DFT results

r²SCAN+rVV10 predicts that Nd(NH2SO3)3·2H2O (P-1) has a b-axis hole effective mass of 9.8 m₀ and a hole mass 19° off the a-axis of 41 m₀.